Relaxed structures from a DFT study of the reaction O-H* + O-Si(OH)3* → (O)2Si(OH)2* + H2O (condensation; following O-H* + SiCl4 → O-SiCl3* + HCl and then O-SiCl3* + H2O → O-SiCl2(OH)* + HCl and then O-SiCl2(OH)* + H2O → O-SiCl(OH)2* + HCl and then O-SiCl(OH)2* + H2O → O-Si(OH)3* + HCl; the grafted Si is bonded to one O of the surface) on amorphous SiO2 with 4.1 OH per nm²

They can include metastable forms, forms that only their symmetry keeps from distorting, and reference structures, such as a clean host or a free molecule. Many lattices were held, and may come from another functional. Learned potentials proposed many of the starting structures, and made any amorphous part.

A slab (3 Cl, 11 H, 60 O and 30 Si atoms), relaxed in r2SCAN+rVV10 with the first 34 atoms held:
104
Lattice="12.0481 0 0 -0.1842 12.0409 0 0 0 25" pbc="T T F"
H 6.495 8.504 6
H 1.397 2.37 6.221
H 5.891 4.253 6.189
H 11.44 11.547 6.235
O 0.269 11.591 6.618
O 0.771 2.226 6.933
O 8.161 3.645 7.092
H 10.633 4.226 7.212
Si 6.606 3.958 7.436
Si 6.571 8.685 7.449
Si 0.771 0.764 7.654
O 7.192 10.182 7.744
H 2.94 4.14 7.884
Si 9.444 3.98 8.027
O 5.941 2.668 8.148
O 7.549 7.546 8.092
O 5.076 8.57 8.086
O 2.237 0.405 8.21
O 6.488 5.182 8.481
O 9.145 0.083 8.704
O 11.695 0.874 8.784
O 9.067 5.368 8.81
O 3.884 10.753 8.875
O 9.703 2.679 8.951
Si 7.654 6.183 8.968
Si 7.948 10.878 9.001
Si 3.326 0.06 9.347
Si 10.2 1.178 9.301
Si 4.285 9.267 9.312
O 8.806 9.659 9.647
O 2.968 8.441 9.835
O 6.863 11.426 10.101
O 5.329 9.28 10.562
O 2.308 11.819 10.685
Si 3.005 4.29 9.331
O 2.985 5.886 9.474
O 4.472 1.166 9.663
Si 5.364 2.52 9.67
O 4.38 3.752 9.988
O 1.802 3.57 10.149
O 7.331 6.41 10.543
Si 2.842 7.024 10.58
O 6.53 2.646 10.808
O 10.359 1.087 10.901
Si 9.198 9.472 11.214
O 1.401 6.812 11.297
O 10.699 9.967 11.465
O 11.738 3.261 11.579
O 4.128 7.032 11.583
Si 1.306 3.302 11.672
O 9.001 7.96 11.728
Si 7.115 11.496 11.707
O 9.063 3.185 11.765
Si 10.459 2.344 11.927
Si 4.955 8.406 11.911
O 7.976 0.873 11.999
Si 7.626 2.444 11.991
Si 7.651 7.087 11.97
Si 2.011 0.282 12.14
O 8.187 10.367 12.101
O 1.965 1.915 12.23
O 0.33 11.787 12.339
O 6.404 8.007 12.481
O 1.705 4.576 12.626
O 5.874 11.361 12.741
Si 1.175 6.115 12.75
Si 11.462 10.543 12.766
O 3.972 9.265 12.856
O 7.912 6.078 13.208
O 11.7 6.133 13.338
O 0.3 9.296 13.288
O 2.75 11.62 13.275
O 10.704 1.793 13.421
O 7.178 2.761 13.516
O 1.962 7.136 13.753
O 10.407 11.153 13.847
Si 3.364 10.28 13.964
Si 1.179 8.447 14.359
Si 5.931 11.346 14.396
Si 10.314 0.607 14.453
O 8.727 0.791 14.722
Si 7.458 1.829 14.844
Si 8.136 6.568 14.753
Si 11.22 6.567 14.847
H 8.022 10.719 14.8
O 9.692 7.018 14.851
O 2.29 9.485 14.893
O 7.13 10.368 14.913
O 4.561 10.714 14.94
O 6.212 0.803 14.97
H 7.166 8.657 15.07
O 7.153 7.705 15.293
O 0.104 7.796 15.392
O 11.192 0.661 15.8
Cl 1.477 3.211 15.778
O 7.846 5.318 15.772
O 11.392 5.288 15.829
H 7.767 3.695 15.98
O 7.633 2.736 16.142
H 11.094 1.402 16.409
H 7.304 5.608 16.515
Si 0.226 4.401 16.825
Cl 10.987 3.242 17.894
Cl 1.286 5.565 18.086

A slab (3 Cl, 11 H, 60 O and 30 Si atoms), relaxed in r2SCAN+rVV10 with the first 34 atoms held:
104
Lattice="12.0481 0 0 -0.1842 12.0409 0 0 0 25" pbc="T T F"
H 6.495 8.504 6
H 1.397 2.37 6.221
H 5.891 4.253 6.189
H 11.44 11.547 6.235
O 0.269 11.591 6.618
O 0.771 2.226 6.933
O 8.161 3.645 7.092
H 10.633 4.226 7.212
Si 6.606 3.958 7.436
Si 6.571 8.685 7.449
Si 0.771 0.764 7.654
O 7.192 10.182 7.744
H 2.94 4.14 7.884
Si 9.444 3.98 8.027
O 5.941 2.668 8.148
O 7.549 7.546 8.092
O 5.076 8.57 8.086
O 2.237 0.405 8.21
O 6.488 5.182 8.481
O 9.145 0.083 8.704
O 11.695 0.874 8.784
O 9.067 5.368 8.81
O 3.884 10.753 8.875
O 9.703 2.679 8.951
Si 7.654 6.183 8.968
Si 7.948 10.878 9.001
Si 3.326 0.06 9.347
Si 10.2 1.178 9.301
Si 4.285 9.267 9.312
O 8.806 9.659 9.647
O 2.968 8.441 9.835
O 6.863 11.426 10.101
O 5.329 9.28 10.562
O 2.308 11.819 10.685
Si 3.013 4.291 9.33
O 3.005 5.888 9.459
O 4.474 1.163 9.661
Si 5.366 2.515 9.671
O 4.385 3.748 9.991
O 1.806 3.582 10.152
O 7.314 6.433 10.529
Si 2.852 7.019 10.571
O 6.527 2.614 10.819
O 10.334 1.086 10.904
Si 9.2 9.465 11.211
O 1.407 6.799 11.275
O 10.686 9.997 11.472
O 11.73 3.258 11.555
O 4.139 7.022 11.572
Si 1.299 3.307 11.67
O 9.004 7.956 11.721
Si 7.103 11.477 11.703
O 9.041 3.166 11.786
Si 10.453 2.347 11.927
Si 4.962 8.396 11.91
Si 7.608 2.429 12.018
Si 7.656 7.076 11.967
Si 2.01 0.285 12.142
O 7.942 0.849 12.08
O 8.18 10.353 12.105
O 1.965 1.92 12.226
O 0.324 11.807 12.358
O 6.408 7.995 12.498
O 1.688 4.58 12.631
Si 1.165 6.125 12.736
O 5.851 11.281 12.708
O 3.956 9.245 12.845
Si 11.425 10.584 12.783
O 7.938 6.007 13.131
O 11.689 6.156 13.309
O 0.253 9.335 13.315
O 2.76 11.618 13.27
O 10.72 1.811 13.418
O 7.132 2.759 13.539
O 1.941 7.168 13.728
O 10.337 11.212 13.833
Si 3.356 10.264 13.954
H 7.971 10.247 14.327
Si 1.151 8.466 14.353
Si 5.954 11.212 14.355
Si 10.323 0.664 14.487
Si 8.236 6.297 14.723
Si 7.38 1.812 14.849
Si 11.201 6.591 14.818
O 9.68 7.065 14.777
O 7.143 10.209 14.825
O 6.247 0.67 14.926
O 8.789 1.015 14.891
O 2.27 9.495 14.885
O 4.568 10.653 14.937
H 7.007 8.149 15.179
O 7.095 7.211 15.4
O 0.089 7.808 15.387
O 8.467 4.929 15.515
O 11.288 0.656 15.774
O 11.406 5.315 15.793
Cl 1.525 3.281 15.86
H 7.776 4.342 15.858
O 7.178 2.753 16.164
H 11.247 1.39 16.398
H 6.565 2.431 16.829
Si 0.182 4.439 16.835
Cl 10.917 3.232 17.82
Cl 1.138 5.6 18.18

A slab (3 Cl, 11 H, 60 O and 30 Si atoms), relaxed in r2SCAN+rVV10 with the first 34 atoms held:
104
Lattice="12.0481 0 0 -0.1842 12.0409 0 0 0 25" pbc="T T F"
H 6.495 8.504 6
H 1.397 2.37 6.221
H 5.891 4.253 6.189
H 11.44 11.547 6.236
O 0.269 11.59 6.618
O 0.771 2.226 6.933
O 8.161 3.645 7.092
H 10.634 4.226 7.212
Si 6.606 3.958 7.436
Si 6.571 8.685 7.449
Si 0.771 0.764 7.654
O 7.192 10.182 7.744
H 2.94 4.14 7.884
Si 9.444 3.98 8.027
O 5.941 2.668 8.148
O 7.549 7.546 8.092
O 5.076 8.57 8.086
O 2.237 0.405 8.21
O 6.488 5.182 8.481
O 9.145 0.083 8.704
O 11.695 0.874 8.784
O 9.067 5.368 8.81
O 3.884 10.753 8.875
O 9.703 2.679 8.951
Si 7.654 6.183 8.968
Si 7.948 10.878 9
Si 3.326 0.06 9.346
Si 10.2 1.178 9.301
Si 4.285 9.267 9.312
O 8.806 9.659 9.647
O 2.968 8.441 9.835
O 6.863 11.426 10.101
O 5.329 9.28 10.562
O 2.308 11.819 10.685
Si 3.008 4.29 9.332
O 2.983 5.886 9.474
O 4.471 1.166 9.661
Si 5.367 2.518 9.672
O 4.383 3.751 9.989
O 1.803 3.572 10.151
O 7.321 6.418 10.537
Si 2.845 7.024 10.58
O 6.53 2.627 10.814
O 10.353 1.088 10.903
Si 9.205 9.47 11.211
O 1.405 6.81 11.305
O 10.701 9.977 11.474
O 11.732 3.268 11.571
O 4.134 7.027 11.578
Si 1.301 3.304 11.672
O 9.005 7.957 11.715
Si 7.113 11.486 11.704
O 9.051 3.174 11.78
Si 10.456 2.347 11.928
Si 4.959 8.402 11.91
O 7.964 0.86 12.041
Si 7.614 2.434 12.013
Si 7.654 7.086 11.963
Si 2.018 0.282 12.145
O 8.192 10.362 12.1
O 1.959 1.916 12.23
O 0.341 11.781 12.369
O 6.407 8.001 12.489
O 1.705 4.577 12.631
O 5.87 11.31 12.723
Si 1.189 6.12 12.763
O 3.96 9.256 12.845
Si 11.441 10.559 12.787
O 7.938 6.055 13.172
O 0.258 9.301 13.328
O 2.779 11.631 13.27
O 10.724 1.801 13.417
O 11.722 6.128 13.379
O 7.144 2.764 13.527
O 1.971 7.161 13.751
O 10.358 11.185 13.839
Si 3.382 10.283 13.957
Si 1.189 8.468 14.366
Si 5.966 11.275 14.376
Si 10.312 0.643 14.473
H 8.045 10.443 14.532
Si 8.226 6.486 14.724
O 8.762 0.931 14.821
Si 11.208 6.646 14.845
O 9.706 7.182 14.762
O 6.238 0.728 14.94
Si 7.402 1.846 14.873
O 2.293 9.512 14.887
O 7.152 10.264 14.856
O 4.59 10.668 14.937
H 7.053 8.394 15.122
O 7.117 7.451 15.35
O 0.146 7.805 15.427
O 8.303 5.133 15.632
O 11.259 0.656 15.776
Cl 1.403 3.41 15.806
O 11.216 5.388 15.892
H 7.506 3.702 16.056
H 9.154 4.994 16.068
O 7.338 2.749 16.188
H 11.166 1.368 16.418
Si 0.083 4.495 16.873
Cl 10.831 3.251 17.833
Cl 1.036 5.639 18.223

A slab (2 Cl, 12 H, 61 O and 30 Si atoms), relaxed in r2SCAN+rVV10 with the first 34 atoms held:
105
Lattice="12.0481 0 0 -0.1842 12.0409 0 0 0 25" pbc="T T F"
H 6.495 8.504 6
H 1.397 2.37 6.221
H 5.891 4.253 6.189
H 11.44 11.547 6.236
O 0.269 11.59 6.618
O 0.771 2.226 6.933
O 8.161 3.645 7.092
H 10.634 4.226 7.212
Si 6.606 3.958 7.436
Si 6.571 8.685 7.449
Si 0.771 0.764 7.654
O 7.192 10.182 7.744
H 2.94 4.14 7.884
Si 9.444 3.98 8.027
O 5.941 2.668 8.148
O 7.549 7.546 8.092
O 5.076 8.57 8.086
O 2.237 0.405 8.21
O 6.488 5.182 8.481
O 9.145 0.083 8.704
O 11.695 0.874 8.784
O 9.067 5.368 8.81
O 3.884 10.753 8.875
O 9.703 2.679 8.951
Si 7.654 6.183 8.968
Si 7.948 10.878 9
Si 3.326 0.06 9.346
Si 10.2 1.178 9.301
Si 4.285 9.267 9.312
O 8.806 9.659 9.647
O 2.968 8.441 9.835
O 6.863 11.426 10.101
O 5.329 9.28 10.562
O 2.308 11.819 10.685
Si 3.002 4.287 9.334
O 2.982 5.883 9.469
O 4.478 1.164 9.665
Si 5.367 2.521 9.681
O 4.381 3.752 9.989
O 1.803 3.562 10.157
O 7.299 6.451 10.518
Si 2.849 7.02 10.58
O 10.318 1.065 10.903
O 6.507 2.644 10.867
Si 9.227 9.481 11.203
O 1.415 6.794 11.307
O 10.729 9.966 11.451
O 11.73 3.218 11.575
O 4.149 7.02 11.566
Si 1.3 3.281 11.678
O 9.012 7.972 11.702
Si 7.106 11.462 11.709
O 9.047 3.156 11.795
Si 10.449 2.311 11.938
Si 7.649 7.125 11.933
Si 4.953 8.404 11.911
Si 7.611 2.429 12.047
O 7.902 0.852 12.087
O 8.23 10.385 12.097
Si 2.022 0.266 12.15
O 1.969 1.898 12.235
O 0.345 11.765 12.359
O 6.411 8.032 12.488
O 1.688 4.55 12.639
O 5.87 11.232 12.727
Si 1.17 6.095 12.758
O 3.936 9.232 12.847
Si 11.482 10.512 12.773
O 7.932 6.057 13.093
O 11.69 6.124 13.324
O 0.303 9.252 13.283
O 2.766 11.599 13.28
O 10.685 1.746 13.42
O 7.258 2.751 13.629
O 1.962 7.107 13.765
O 10.427 11.11 13.864
Si 3.347 10.243 13.971
Si 1.166 8.407 14.374
Si 5.951 11.204 14.379
Si 10.378 0.565 14.487
H 7.944 4.279 14.585
Si 8.182 6.387 14.68
H 8.034 10.436 14.657
O 8.798 0.752 14.829
Si 11.197 6.527 14.841
O 9.671 7.024 14.821
O 6.25 0.679 14.913
Si 7.488 1.701 14.901
O 2.267 9.461 14.9
O 7.127 10.204 14.895
O 4.565 10.632 14.943
H 7.1 8.303 15.239
O 8.101 4.894 15.324
O 7.1 7.34 15.369
O 0.086 7.751 15.395
O 11.315 0.668 15.782
O 11.356 5.213 15.763
H 11.161 1.452 16.339
O 7.585 2.541 16.283
H 7.369 3.488 16.271
H 9.341 2.913 16.771
O 10.309 3.013 16.87
Si 10.977 4.463 17.141
Cl 0.648 4.112 18.141
Cl 9.739 5.644 18.23

A slab (2 Cl, 12 H, 61 O and 30 Si atoms), relaxed in r2SCAN+rVV10 with the first 34 atoms held:
105
Lattice="12.0481 0 0 -0.1842 12.0409 0 0 0 25" pbc="T T F"
H 6.495 8.504 6
H 1.397 2.37 6.221
H 5.891 4.253 6.189
H 11.44 11.547 6.236
O 0.269 11.59 6.618
O 0.771 2.226 6.933
O 8.161 3.645 7.092
H 10.634 4.226 7.212
Si 6.606 3.958 7.436
Si 6.571 8.685 7.449
Si 0.771 0.764 7.654
O 7.192 10.182 7.744
H 2.94 4.14 7.884
Si 9.444 3.98 8.027
O 5.941 2.668 8.148
O 7.549 7.546 8.092
O 5.076 8.57 8.086
O 2.237 0.405 8.21
O 6.488 5.182 8.481
O 9.145 0.083 8.704
O 11.695 0.874 8.784
O 9.067 5.368 8.81
O 3.884 10.753 8.875
O 9.703 2.679 8.951
Si 7.654 6.183 8.968
Si 7.948 10.878 9
Si 3.326 0.06 9.346
Si 10.2 1.178 9.301
Si 4.285 9.267 9.312
O 8.806 9.659 9.647
O 2.968 8.441 9.835
O 6.863 11.426 10.101
O 5.329 9.28 10.562
O 2.308 11.819 10.685
Si 3.009 4.294 9.329
O 3.006 5.89 9.452
O 4.475 1.163 9.661
Si 5.362 2.519 9.67
O 4.381 3.75 9.99
O 1.803 3.585 10.153
O 7.321 6.428 10.533
Si 2.852 7.017 10.569
O 6.522 2.632 10.82
O 10.329 1.082 10.904
Si 9.204 9.474 11.213
O 1.41 6.787 11.274
O 10.69 9.998 11.486
O 11.73 3.25 11.553
O 4.142 7.019 11.568
Si 1.299 3.303 11.672
O 9.004 7.964 11.72
Si 7.103 11.48 11.703
O 9.042 3.171 11.78
Si 10.451 2.343 11.925
Si 4.959 8.395 11.908
Si 7.607 2.44 12.011
Si 7.657 7.085 11.965
Si 2.014 0.28 12.144
O 7.927 0.86 12.072
O 8.19 10.368 12.105
O 1.966 1.914 12.221
O 0.331 11.796 12.365
O 6.408 8.001 12.492
O 1.686 4.57 12.639
Si 1.169 6.118 12.739
O 5.852 11.281 12.711
O 3.955 9.242 12.845
Si 11.439 10.571 12.799
O 7.941 6.034 13.149
O 11.693 6.16 13.308
O 0.257 9.315 13.326
O 2.765 11.612 13.27
O 10.706 1.804 13.414
O 7.145 2.774 13.542
O 1.955 7.159 13.722
O 10.375 11.202 13.872
Si 3.354 10.256 13.957
Si 1.16 8.446 14.363
Si 5.943 11.225 14.357
Si 10.33 0.662 14.496
H 8.016 10.37 14.461
Si 8.227 6.388 14.729
O 8.762 0.943 14.837
Si 7.386 1.791 14.824
Si 11.217 6.564 14.829
O 9.701 7.075 14.799
O 7.14 10.241 14.849
O 6.216 0.693 14.917
O 2.274 9.484 14.889
O 4.568 10.645 14.938
H 7.041 8.289 15.137
O 7.107 7.349 15.363
O 0.112 7.774 15.401
O 8.353 5.029 15.588
O 11.413 5.251 15.744
O 11.232 0.751 15.819
H 7.583 4.476 15.782
O 7.279 2.734 16.157
H 11.047 1.516 16.389
H 9.333 3.364 16.636
H 6.843 2.343 16.918
O 10.231 3.173 16.954
Si 11.179 4.481 17.135
Cl 0.905 3.751 17.773
Cl 10.41 5.766 18.501

A slab (2 Cl, 12 H, 61 O and 30 Si atoms), relaxed in r2SCAN+rVV10 with the first 34 atoms held:
105
Lattice="12.0481 0 0 -0.1842 12.0409 0 0 0 25" pbc="T T F"
H 6.495 8.504 6
H 1.397 2.37 6.221
H 5.891 4.253 6.189
H 11.44 11.547 6.236
O 0.269 11.59 6.618
O 0.771 2.226 6.933
O 8.161 3.645 7.092
H 10.634 4.226 7.212
Si 6.606 3.958 7.436
Si 6.571 8.685 7.449
Si 0.771 0.764 7.654
O 7.192 10.182 7.744
H 2.94 4.14 7.884
Si 9.444 3.98 8.027
O 5.941 2.668 8.148
O 7.549 7.546 8.092
O 5.076 8.57 8.086
O 2.237 0.405 8.21
O 6.488 5.182 8.481
O 9.145 0.083 8.704
O 11.695 0.874 8.784
O 9.067 5.368 8.81
O 3.884 10.753 8.875
O 9.703 2.679 8.951
Si 7.654 6.183 8.968
Si 7.948 10.878 9
Si 3.326 0.06 9.346
Si 10.2 1.178 9.301
Si 4.285 9.267 9.312
O 8.806 9.659 9.647
O 2.968 8.441 9.835
O 6.863 11.426 10.101
O 5.329 9.28 10.562
O 2.308 11.819 10.685
Si 3.011 4.297 9.331
O 3.001 5.892 9.47
O 4.473 1.165 9.662
Si 5.362 2.52 9.667
O 4.383 3.752 9.989
O 1.808 3.585 10.155
O 7.329 6.402 10.545
Si 2.843 7.024 10.582
O 6.532 2.641 10.801
O 10.357 1.086 10.9
Si 9.196 9.472 11.216
O 1.402 6.795 11.294
O 10.694 9.967 11.485
O 11.737 3.268 11.559
O 4.124 7.038 11.59
O 9.066 3.191 11.747
Si 1.305 3.308 11.674
O 8.998 7.958 11.72
Si 7.115 11.499 11.707
Si 10.463 2.351 11.915
Si 4.955 8.409 11.915
O 7.979 0.875 12.011
Si 7.633 2.448 11.976
Si 7.649 7.087 11.967
Si 2.008 0.281 12.14
O 8.182 10.367 12.102
O 1.958 1.914 12.224
O 0.331 11.779 12.343
O 6.405 8.007 12.478
O 1.694 4.571 12.647
O 5.874 11.379 12.745
Si 1.173 6.116 12.758
Si 11.459 10.543 12.786
O 3.988 9.276 12.867
O 7.912 6.087 13.216
O 11.699 6.147 13.344
O 0.287 9.296 13.323
O 2.75 11.622 13.273
O 10.706 1.808 13.407
O 7.189 2.78 13.502
O 1.97 7.148 13.74
O 10.411 11.173 13.866
Si 3.368 10.288 13.971
Si 1.186 8.442 14.376
Si 5.934 11.369 14.398
Si 10.354 0.635 14.466
Si 8.162 6.627 14.74
O 8.765 0.835 14.765
Si 7.484 1.846 14.818
Si 11.201 6.586 14.846
O 9.7 7.147 14.803
H 8.032 10.742 14.807
O 2.3 9.485 14.897
O 7.137 10.399 14.919
O 4.563 10.745 14.944
O 6.236 0.831 14.969
H 7.169 8.685 15.083
O 7.152 7.73 15.294
O 0.133 7.767 15.416
O 11.248 0.733 15.794
O 11.281 5.274 15.785
O 7.962 5.351 15.755
H 7.6 3.783 15.876
O 7.682 2.821 16.091
H 11.086 1.514 16.351
H 9.311 3.003 16.713
H 7.907 5.644 16.675
O 10.27 3.074 16.932
Si 11.004 4.492 17.163
Cl 0.723 4.088 18.044
Cl 9.886 5.689 18.39

A slab (2 Cl, 12 H, 61 O and 30 Si atoms), relaxed in r2SCAN+rVV10 with the first 34 atoms held:
105
Lattice="12.0481 0 0 -0.1842 12.0409 0 0 0 25" pbc="T T F"
H 6.495 8.504 6
H 1.397 2.37 6.221
H 5.891 4.253 6.189
H 11.44 11.547 6.236
O 0.269 11.59 6.618
O 0.771 2.226 6.933
O 8.161 3.645 7.092
H 10.634 4.226 7.212
Si 6.606 3.958 7.436
Si 6.571 8.685 7.449
Si 0.771 0.764 7.654
O 7.192 10.182 7.744
H 2.94 4.14 7.884
Si 9.444 3.98 8.027
O 5.941 2.668 8.148
O 7.549 7.546 8.092
O 5.076 8.57 8.086
O 2.237 0.405 8.21
O 6.488 5.182 8.481
O 9.145 0.083 8.704
O 11.695 0.874 8.784
O 9.067 5.368 8.81
O 3.884 10.753 8.875
O 9.703 2.679 8.951
Si 7.654 6.183 8.968
Si 7.948 10.878 9
Si 3.326 0.06 9.346
Si 10.2 1.178 9.301
Si 4.285 9.267 9.312
O 8.806 9.659 9.647
O 2.968 8.441 9.835
O 6.863 11.426 10.101
O 5.329 9.28 10.562
O 2.308 11.819 10.685
Si 3.011 4.296 9.331
O 3 5.892 9.469
O 4.472 1.166 9.662
Si 5.362 2.519 9.667
O 4.384 3.753 9.989
O 1.809 3.583 10.156
O 7.329 6.402 10.544
Si 2.843 7.024 10.581
O 6.533 2.639 10.801
O 10.356 1.085 10.9
Si 9.196 9.471 11.216
O 1.402 6.794 11.292
O 10.694 9.966 11.486
O 11.737 3.267 11.557
O 4.125 7.037 11.589
O 9.064 3.189 11.749
Si 1.304 3.307 11.674
O 8.997 7.957 11.72
Si 7.114 11.498 11.706
Si 10.462 2.35 11.915
Si 4.955 8.409 11.914
O 7.978 0.874 12.013
Si 7.632 2.446 11.977
Si 7.649 7.086 11.968
Si 2.009 0.28 12.14
O 8.181 10.366 12.102
O 1.956 1.913 12.225
O 0.332 11.777 12.345
O 6.405 8.007 12.478
O 1.692 4.571 12.646
O 5.873 11.377 12.742
Si 1.172 6.117 12.756
Si 11.457 10.542 12.788
O 3.986 9.274 12.866
O 7.912 6.086 13.216
O 11.698 6.149 13.341
O 0.284 9.296 13.327
O 2.752 11.621 13.273
O 10.71 1.806 13.406
O 7.185 2.779 13.503
O 1.97 7.148 13.739
O 10.406 11.173 13.865
Si 3.369 10.286 13.97
Si 1.186 8.441 14.376
Si 5.936 11.364 14.395
Si 10.353 0.636 14.467
Si 8.165 6.624 14.739
O 8.766 0.842 14.766
Si 7.48 1.845 14.819
Si 11.201 6.587 14.843
O 9.702 7.154 14.801
H 8.038 10.711 14.76
O 2.3 9.484 14.897
O 7.139 10.391 14.909
O 4.565 10.741 14.944
O 6.237 0.825 14.968
H 7.161 8.675 15.083
O 7.15 7.721 15.295
O 0.135 7.764 15.418
O 11.249 0.731 15.793
O 7.982 5.344 15.751
O 11.276 5.271 15.778
H 7.586 3.78 15.88
O 7.669 2.818 16.094
H 11.086 1.509 16.353
H 9.302 3.003 16.708
H 7.995 5.625 16.677
O 10.261 3.074 16.928
Si 11.001 4.489 17.155
Cl 0.72 4.081 18.034
Cl 9.885 5.693 18.381

A slab (1 Cl, 13 H, 62 O and 30 Si atoms), relaxed in r2SCAN+rVV10 with the first 34 atoms held:
106
Lattice="12.0481 0 0 -0.1842 12.0409 0 0 0 25" pbc="T T F"
H 6.495 8.504 6
H 1.397 2.37 6.221
H 5.891 4.253 6.189
H 11.44 11.547 6.236
O 0.269 11.59 6.618
O 0.771 2.226 6.933
O 8.161 3.645 7.092
H 10.634 4.226 7.212
Si 6.606 3.958 7.436
Si 6.571 8.685 7.449
Si 0.771 0.764 7.654
O 7.192 10.182 7.744
H 2.94 4.14 7.884
Si 9.444 3.98 8.027
O 5.941 2.668 8.148
O 7.549 7.546 8.092
O 5.076 8.57 8.086
O 2.237 0.405 8.21
O 6.488 5.182 8.481
O 9.145 0.083 8.704
O 11.695 0.874 8.784
O 9.067 5.368 8.81
O 3.884 10.753 8.875
O 9.703 2.679 8.951
Si 7.654 6.183 8.968
Si 7.948 10.878 9
Si 3.326 0.06 9.346
Si 10.2 1.178 9.301
Si 4.285 9.267 9.312
O 8.806 9.659 9.647
O 2.968 8.441 9.835
O 6.863 11.426 10.101
O 5.329 9.28 10.562
O 2.308 11.819 10.685
Si 3.01 4.296 9.331
O 2.998 5.892 9.47
O 4.472 1.166 9.662
Si 5.362 2.52 9.667
O 4.383 3.753 9.988
O 1.808 3.582 10.155
O 7.33 6.403 10.544
Si 2.841 7.024 10.581
O 6.532 2.641 10.802
O 10.357 1.087 10.9
Si 9.196 9.472 11.217
O 1.401 6.795 11.295
O 10.693 9.969 11.487
O 11.738 3.269 11.559
O 4.125 7.037 11.588
O 9.065 3.191 11.749
Si 1.305 3.308 11.674
O 8.997 7.959 11.72
Si 7.115 11.5 11.706
Si 10.463 2.352 11.914
Si 4.956 8.408 11.914
O 7.979 0.876 12.01
Si 7.632 2.448 11.977
Si 7.65 7.086 11.968
Si 2.009 0.281 12.14
O 8.181 10.367 12.103
O 1.957 1.914 12.224
O 0.332 11.778 12.346
O 6.405 8.006 12.478
O 1.698 4.571 12.644
O 5.873 11.38 12.742
Si 1.175 6.115 12.759
Si 11.459 10.543 12.788
O 3.987 9.275 12.866
O 7.916 6.085 13.214
O 0.287 9.296 13.323
O 2.753 11.622 13.273
O 10.709 1.806 13.405
O 11.704 6.142 13.352
O 7.185 2.779 13.504
O 1.974 7.15 13.739
O 10.412 11.172 13.87
Si 3.37 10.287 13.969
Si 1.188 8.442 14.376
Si 5.936 11.363 14.394
Si 10.351 0.637 14.466
Si 8.171 6.618 14.739
H 8.038 10.701 14.744
O 8.763 0.838 14.759
Si 7.479 1.844 14.82
O 9.708 7.146 14.806
Si 11.209 6.582 14.855
O 2.301 9.487 14.897
O 7.139 10.388 14.906
O 4.566 10.74 14.944
O 6.235 0.823 14.97
H 7.164 8.668 15.08
O 7.157 7.716 15.295
O 0.138 7.77 15.419
O 7.987 5.333 15.744
O 11.238 0.747 15.798
O 11.295 5.278 15.8
H 7.592 3.776 15.883
O 7.668 2.813 16.097
H 11.064 1.54 16.338
H 9.313 2.999 16.733
H 8.056 5.6 16.673
O 10.269 3.072 16.953
Si 11.012 4.494 17.173
O 0.399 4.238 17.86
Cl 9.825 5.681 18.371
H 0.444 3.697 18.651

A slab (1 Cl, 13 H, 62 O and 30 Si atoms), relaxed in r2SCAN+rVV10 with the first 34 atoms held:
106
Lattice="12.0481 0 0 -0.1842 12.0409 0 0 0 25" pbc="T T F"
H 6.495 8.504 6
H 1.397 2.37 6.221
H 5.891 4.253 6.189
H 11.44 11.547 6.236
O 0.269 11.59 6.618
O 0.771 2.226 6.933
O 8.161 3.645 7.092
H 10.634 4.226 7.212
Si 6.606 3.958 7.436
Si 6.571 8.685 7.449
Si 0.771 0.764 7.654
O 7.192 10.182 7.744
H 2.94 4.14 7.884
Si 9.444 3.98 8.027
O 5.941 2.668 8.148
O 7.549 7.546 8.092
O 5.076 8.57 8.086
O 2.237 0.405 8.21
O 6.488 5.182 8.481
O 9.145 0.083 8.704
O 11.695 0.874 8.784
O 9.067 5.368 8.81
O 3.884 10.753 8.875
O 9.703 2.679 8.951
Si 7.654 6.183 8.968
Si 7.948 10.878 9
Si 3.326 0.06 9.346
Si 10.2 1.178 9.301
Si 4.285 9.267 9.312
O 8.806 9.659 9.647
O 2.968 8.441 9.835
O 6.863 11.426 10.101
O 5.329 9.28 10.562
O 2.308 11.819 10.685
Si 3.011 4.296 9.331
O 2.999 5.892 9.469
O 4.472 1.166 9.662
Si 5.362 2.52 9.667
O 4.383 3.753 9.988
O 1.809 3.582 10.154
O 7.33 6.402 10.545
Si 2.841 7.024 10.581
O 6.533 2.641 10.799
O 10.357 1.087 10.9
Si 9.194 9.472 11.217
O 1.4 6.793 11.292
O 10.691 9.97 11.491
O 11.737 3.27 11.557
O 4.124 7.037 11.589
O 9.064 3.192 11.748
Si 1.305 3.307 11.673
O 8.997 7.958 11.72
Si 7.114 11.501 11.706
Si 10.463 2.353 11.914
Si 4.956 8.408 11.914
O 7.979 0.876 12.008
Si 7.632 2.449 11.975
Si 7.65 7.085 11.969
Si 2.008 0.28 12.14
O 8.18 10.367 12.104
O 1.956 1.913 12.226
O 0.332 11.777 12.345
O 6.405 8.005 12.478
O 1.697 4.571 12.644
O 5.872 11.383 12.742
Si 1.173 6.116 12.757
Si 11.458 10.543 12.792
O 3.988 9.275 12.866
O 7.915 6.086 13.216
O 11.703 6.142 13.349
O 0.284 9.296 13.328
O 2.751 11.621 13.274
O 10.711 1.808 13.404
O 7.18 2.781 13.499
O 1.973 7.149 13.736
O 10.416 11.178 13.877
Si 3.369 10.286 13.97
Si 1.186 8.439 14.377
Si 5.934 11.367 14.395
Si 10.348 0.643 14.468
Si 8.172 6.621 14.741
O 8.759 0.842 14.755
Si 7.476 1.849 14.817
O 9.709 7.149 14.803
H 8.036 10.713 14.76
Si 11.207 6.576 14.855
O 2.3 9.484 14.897
O 7.137 10.394 14.909
O 4.564 10.743 14.944
O 6.231 0.828 14.969
H 7.166 8.673 15.079
O 7.157 7.72 15.292
O 0.14 7.761 15.42
O 7.99 5.339 15.749
O 11.226 0.768 15.805
O 11.285 5.265 15.791
H 7.591 3.784 15.881
O 7.668 2.82 16.091
H 11.011 1.545 16.355
H 9.322 3.017 16.705
H 8.079 5.605 16.677
O 10.273 3.086 16.946
Si 11.013 4.506 17.191
H 0.94 3.571 17.731
O 0.334 4.263 18.005
Cl 9.862 5.724 18.369
